Calculated properties

Calculations on Ba3LaBi2O9 [P-3m1, no. 164] with r²SCAN yield a ħω_p (intraband, unscreened) of 1.86 eV, a minimum unscreened ħω_p over polarizations of 1.06 eV, an energy of the lowest plasmon mode of 0.91 eV, a threshold photon energy ħω_ib for interband absorption of 1.53 eV, a transparency bandwidth above the plasmon resonance of 0.62 eV and an opaque-surface solar absorptance α_sol of 81 %.
With r²SCAN, we obtain for Mg2NiAl3 [P6_3/mmc, no. 194] a Ni 3d electron count per atom (filled states) of 9.0, a band center ε_3d − EF of occupied Ni states of -2.19 eV, an Al 3p electron count per atom (filled states) of 2.8 and a band center ε_3p − EF of occupied Al states of -3.67 eV.
With r²SCAN, we obtain for ZnMnSeS [R3m, no. 160] a B/G ratio of 2.72, a longitudinal sound velocity of 4.66 km s⁻¹, a transverse sound velocity of 2.31 km s⁻¹, a vm of 2.59 km s⁻¹, a Debye temperature TD of 275 K and a theoretical minimum κL of 0.65 W/(m K).
With r²SCAN+rVV10 shifted to the HSE06 gap, we obtain for Mo2SBr2 [Cmcm, no. 63] a na(589 nm) of 3.09, an index of refraction along b at a wavelength of 589 nm of 3.44 and a refractive index n in the crystallographic c direction at λ = 589 nm of 3.94.